{"formula": "LaO", "sg": "Fm-3m", "xc": "r2SCAN meta-GGA", "density of electronic states g(E) within roughly 0.2 eV on either side of the Fermi level [states/eV per atom]": 0.476, "average electron speed at the Fermi level [10⁵ m/s]": 7.362}
{"formula": "A15 Ti₃Ir", "case": "-2.4% uniaxial strain along [111]", "xc": "PW91", "density of electronic states g(E) within roughly 0.2 eV on either side of the Fermi level [states/eV per atom]": 1.316}
{"formula": "MgCdCu2O4", "sg": "Pm", "case": "+1.2% shear strain between [010] and [100]", "xc": "r2SCAN meta-GGA", "density of electronic states g(E) within roughly 0.2 eV on either side of the Fermi level [states/eV per atom]": 0.316, "spin polarization P close to the Fermi level [%]": -99.81, "maximum spin magnetic moment on a single atom [μ_B]": 0.683}
{"formula": "trigonal PtZnGa₂", "sg": "P-3m1", "xc": "optB88-vdW", "density of electronic states g(E) within roughly 0.2 eV on either side of the Fermi level [states/eV per atom]": 0.456, "average electron speed at the Fermi level [10⁵ m/s]": 8.264}
{"formula": "MnP-type NiSi", "sg": "Pnma", "xc": "TPSS", "density of electronic states g(E) within roughly 0.2 eV on either side of the Fermi level [states/eV per atom]": 0.256}
{"formula": "layered LiMoO₂", "sg": "R-3m", "xc": "WC", "density of electronic states g(E) within roughly 0.2 eV on either side of the Fermi level [states/eV per atom]": 0.248, "average electron speed at the Fermi level [10⁵ m/s]": 6.746}
{"formula": "hexagonal NbSTe", "sg": "P-6m2", "xc": "DFT-LDA", "density of electronic states g(E) within roughly 0.2 eV on either side of the Fermi level [states/eV per atom]": 1.081}
{"formula": "trigonal TaSnSe₄", "sg": "P-3m1", "case": "+3% biaxial strain in the (0001) plane", "xc": "SCAN", "density of electronic states g(E) within roughly 0.2 eV on either side of the Fermi level [states/eV per atom]": 0.377}
{"formula": "Sc4COCl4", "case": "sheet, +3% biaxial strain in its plane", "xc": "DFT (PBE)", "density of electronic states g(E) within roughly 0.2 eV on either side of the Fermi level [states/eV per atom]": 0.339}
{"formula": "alpha-Sn", "sg": "Fd-3m", "xc": "DFT (PBE)", "remark": "doubtful", "density of electronic states g(E) within roughly 0.2 eV on either side of the Fermi level [states/eV per atom]": 0.057}
{"formula": "HfN", "sg": "F-43m", "case": "+1.2% biaxial strain in the (001) plane", "xc": "DFT (PBEsol)", "density of electronic states g(E) within roughly 0.2 eV on either side of the Fermi level [states/eV per atom]": 0.324, "average electron speed at the Fermi level [10⁵ m/s]": 7.399, "elastic strain energy [meV atom⁻¹]": 3.710, "⟨σ∥⟩ (tension positive) [GPa]": 3.614}
{"formula": "trigonal CoNiAl", "sg": "P3m1", "case": "-1.5% biaxial strain in the (10-10) plane", "xc": "DFT (PBEsol)", "density of electronic states g(E) within roughly 0.2 eV on either side of the Fermi level [states/eV per atom]": 1.073, "average electron speed at the Fermi level [10⁵ m/s]": 2.150, "spin polarization P close to the Fermi level [%]": -34.27, "maximum spin magnetic moment on a single atom [μ_B]": 0.913, "⟨σ∥⟩ (tension positive) [GPa]": -4.473}
{"formula": "orthorhombic FeIrNi₂", "sg": "Pmm2", "xc": "PW91", "density of electronic states g(E) within roughly 0.2 eV on either side of the Fermi level [states/eV per atom]": 1.267, "spin polarization P close to the Fermi level [%]": -5.87, "maximum spin magnetic moment on a single atom [μ_B]": 2.780}
{"formula": "HfSnS2Se2", "case": "sheet, -1.6% biaxial strain in its plane", "xc": "DFT (PBEsol)", "density of electronic states g(E) within roughly 0.2 eV on either side of the Fermi level [states/eV per atom]": 0.158, "elastic strain energy [meV atom⁻¹]": 5.574, "mean in-plane 2D stress (positive = tensile) [N/m]": -1.384}
{"formula": "orthorhombic CoFe", "sg": "Cmmm", "case": "+0.75% uniaxial strain along [001]", "lab value": "unstrained Fe0.5Co0.5 (B2, Pm-3m): ordered moment = 3 μB (for Fe, ordered alloy, approximate value, polarised neutron diffraction)", "xc": "rSCAN", "density of electronic states g(E) within roughly 0.2 eV on either side of the Fermi level [states/eV per atom]": 0.516, "average electron speed at the Fermi level [10⁵ m/s]": 5.545, "spin polarization P close to the Fermi level [%]": -48.57, "maximum spin magnetic moment on a single atom [μ_B]": 2.778}
{"formula": "rhombohedral Pt₃Pb₂TeS", "sg": "R3m", "case": "+1.5% biaxial strain in the (0001) plane", "xc": "DFT (PBE)", "remark": "doubtful", "density of electronic states g(E) within roughly 0.2 eV on either side of the Fermi level [states/eV per atom]": 0.256}
{"formula": "tetragonal AuGaO₂", "sg": "P4mm", "xc": "r²SCAN+D3(BJ)", "remark": "doubtful", "density of electronic states g(E) within roughly 0.2 eV on either side of the Fermi level [states/eV per atom]": 0.268}
{"formula": "MoAg", "sg": "P-6m2", "xc": "DFT (PBE)", "density of electronic states g(E) within roughly 0.2 eV on either side of the Fermi level [states/eV per atom]": 0.754, "average electron speed at the Fermi level [10⁵ m/s]": 5.905}
{"formula": "hexagonal NbWS₂Se₂", "sg": "P-6m2", "case": "+3% uniaxial strain along [0001]", "xc": "PBE+D3(BJ)", "density of electronic states g(E) within roughly 0.2 eV on either side of the Fermi level [states/eV per atom]": 0.486, "elastic strain energy [meV atom⁻¹]": 2.670, "uniaxial stress (tension positive) [GPa]": 1.562}
{"formula": "hexagonal Sc₂CuS₃Se", "sg": "P-6m2", "case": "+1.5% uniaxial strain along [11-20], other dimensions held", "xc": "PBE+D3(BJ)", "density of electronic states g(E) within roughly 0.2 eV on either side of the Fermi level [states/eV per atom]": 0.326, "spin polarization P close to the Fermi level [%]": -46.11, "maximum spin magnetic moment on a single atom [μ_B]": 0.156, "elastic strain energy [meV atom⁻¹]": 1.587, "uniaxial stress (tension positive) [GPa]": 1.735}
{"formula": "orthorhombic NbMoO₄", "sg": "Cmmm", "case": "at 2 GPa", "xc": "DFT (PBEsol)", "density of electronic states g(E) within roughly 0.2 eV on either side of the Fermi level [states/eV per atom]": 0.559}
{"formula": "Ta2Nb4C3", "sg": "Cm", "xc": "DFT (PBEsol)", "density of electronic states g(E) within roughly 0.2 eV on either side of the Fermi level [states/eV per atom]": 0.332, "relative energy vs. the C2/m ordering with 50% heteroatomic pairs [meV atom⁻¹]": -0.539}
{"formula": "rhombohedral Cd₂OSe", "sg": "R-3m", "xc": "DFT (PBE)", "density of electronic states g(E) within roughly 0.2 eV on either side of the Fermi level [states/eV per atom]": 0.155, "average electron speed at the Fermi level [10⁵ m/s]": 3.358}
{"formula": "hexagonal CuGe", "sg": "P6/mmm", "xc": "AM05", "density of electronic states g(E) within roughly 0.2 eV on either side of the Fermi level [states/eV per atom]": 0.392}